vdW-DF-cx predicts that the (010) surface of Pd5PtGe3 in Amm2 (17.3 Å film) has a work function of 4.6 eV.
PBE predicts that a thin (010)-oriented layer of CoFe (about 10 Å thick ({110} on the underlying cubic axes), with W for the outermost Fe) has a work function of 4.8 eV.
rev-vdW-DF2 gives a sheet of CrPCl in P3m1 (4 layers) (remark: doubtful) a work function of 6.3 eV.
optB88-vdW gives an ultrathin sheet of NbSnPtSe₄S₂ (remark: doubtful) a work function of 5.1 eV.
PBE predicts that the (001) Ta₂VSi₆ surface in C222, no. 21 (19.6 Å film) has a work function of 4.0 eV.
PBE predicts that the (010) NiAgCu₂ surface in P2₁/m, no. 11 (7.9 Å film) has a work function of 4.0 eV.
PBE gives the (001) cubic NbC surface (17.9 Å film) a work function of 3.7 eV. Measurements on NbC (Fm-3m) find a work function of 4.02 eV (298 K).
PBE predicts that the (101) surface of CuO in P42/mmc (7.7 Å film) has a work function of 5.4 eV. Experimentally, CuO (C2/c) has a work function of 5.34 eV (photoelectric threshold of semiconductor, surface possibly not fully clean).
PBEsol gives the (100) HfTiN surface in Cmmm, no. 65 (10.4 Å film) a work function of 3.6 eV.
r2SCAN gives a (10-10) film of ZrN (about 8 Å thick, with Hf for the outermost Zr) a work function of 3.9 eV.
PBEsol predicts that the (110) Li₃In surface in Fm-3m, no. 225 (9.4 Å film) has a work function of 3.5 eV.
PBEsol predicts that the (110) L10 NiPt surface (5.7 Å film) has a work function of 5.4 eV.